Q: What does HSE06 give for an Al-for-Sn substitution (Al_Sn) in monoclinic ZnSnSbAs (Cc)?
A: The trap level Et − Ev (0/−1) is 0.01 eV and the trap depth Ec − Et (0/−1) is 0.50 eV.

Task: estimate the r2SCAN with HSE06 band edges result for Eu on Bi's site in Bi12SiO20 (I23).
Answer: unpaired-spin count for q = 0 6 and unpaired-spin count for q = -1 7

Q: What does HSE06 give for monoclinic bismuth nickel fluoride (Bi₂NiF₈) (C2/m)?
A: The theoretical monolayer band gap is 5.57 eV.

Task: estimate the r2SCAN result for a (0 0 1)-oriented surface of triclinic copper nickel fluoride (CuNiF₅) (P1̄) (terminated by half a plane of NiF, with F beneath).
Answer: on-site magnetic moment μ of the outermost Ni atoms 1.65 μB and on-site magnetic moment μ of the outermost Cu atoms 0.16 μB